tetragonal Ge2TeSe in P4/mmm was studied in r2SCAN+rVV10, where its calculated band gap equals 0.00 eV.
tetragonal HfZrO4 (HZO) in P-4m2 (+1.6% uniaxial strain along [001]) was studied in GW (G₀W₀@LDA), where its calculated band gap equals 6.17 eV.
NbTaCo2 in P4/mmm was studied in DFT (PBEsol), where its calculated band gap equals 0.00 eV.
A two-dimensional crystal of ZrTiS6 (+4.5% biaxial strain in its plane) was studied in DFT (PBE), where its calculated band gap equals 0.77 eV.
Within DFT (LDA), tetragonal CSi5N8 in I-4 (-0.5% uniaxial strain along [001]) is found to have a calculated band gap of 2.15 eV.
Within DFT (PBEsol), hexagonal TiTaC2 in P6_3mc is found to have a calculated band gap of 0.00 eV.
Within GW (G₀W₀@PBE), LuYO3 in P3m1 (remark: doubtful: the result may have an error that comes from the set-up or the analysis) is found to have a calculated band gap of 4.34 eV.
Within PBE0, orthorhombic TiSi2O6 in C222 (C222 order with 33% unlike pairs) is found to have a calculated band gap of 6.32 eV.
Within SCAN, orthorhombic BAl2As2Sb in Imm2 is found to have a calculated band gap of 1.06 eV.
rhombohedral ZrNbCN in R3m (on the lattice of TiNbCN) was studied in DFT (PBEsol), where its calculated band gap equals 0.00 eV.
tetragonal CaSrO4 in I422 (on the lattice of BaSrO4) was studied in hybrid DFT (HSE06), where its calculated band gap equals 4.20 eV.
Within PW91, rhombohedral CdMn4S5 in R-3m (+1.5% biaxial strain in the (0001) plane) is found to have a calculated band gap of 0.00 eV.